Calculated properties

We ran r2SCAN+rVV10 on PbS3 [P21/m] and found that its density is 4.95 g/cm³, its energy above competing phases is 84 meV/atom and its cohesive energy is 3.33 eV/atom.
When the (10-17) face of Zr2Nb3Re [R-3m, rhombohedral] is calculated with r2SCAN, the work function is 3.59 eV.
We ran HSE06 on RbSrCl3 [R-3, rhombohedral] and found that its calculated band gap is 6.57 eV.
We ran r2SCAN+rVV10 on PmCd2Sn [P4/mmm] and found that its density is 8.33 g/cm³, its energy above competing phases is -19 meV/atom and its states at Fermi level is 0.31 per eV per atom.
We ran r2SCAN on Gd(OH)2Cl [P21/m, monoclinic] and found that its formation energy is -2.27 eV per atom.
We ran PBEsol on SrCu2O2 [I41/amd, tetragonal] and found that its shear modulus is 29 GPa and its Young's modulus is 77 GPa.
When the (100) face of CuScS2 [Pnma, orthorhombic] is calculated with r2SCAN, the ionization potential is 5.94 eV.
We ran r2SCAN+rVV10 on the (001) face of Sb [Pm-3m, cubic] and found that its surface energy is 0.50 J/m².
When Bi3AuSe2 [Cmmm, orthorhombic] is calculated with r2SCAN+rVV10, the shear modulus is 21 GPa and the Young's modulus is 55 GPa.
When ZnTe [P6422, hexagonal] is calculated with r2SCAN+rVV10, the net magnetic moment is 0.00 μB per atom.
When La3BiO6 [I213, cubic] is calculated with r2SCAN, the formation energy is -3.06 eV per atom.
We ran r2SCAN on LuPtP [Pnma, orthorhombic] and found that its density is 12.86 g/cm³, its cohesive energy is 5.82 eV/atom and its states at Fermi level is 0.09 per eV per atom.
We ran r2SCAN on TmMnO3 [Pnma] and found that its formation energy is -3.09 eV per atom.
When the (101) face of Sr16AlRh7Ta8O48 [I4/m, tetragonal] is calculated with r2SCAN (remark: may be polar), the surface energy is 1.76 J/m².
When BaAu11Zn [C2/m] is calculated with r2SCAN, the volume is 19.4 Å³ per atom.
We ran the study of a defect (r2SCAN, against HSE06's band edges, with one trapped carrier's self-interaction removed) on an Au-for-Zn substitution in ordered Hg0.25Zn0.75S [Pmn21, orthorhombic] and found that its defect's formation energy in mid-gap, under the growth that favours it is 1.13 eV.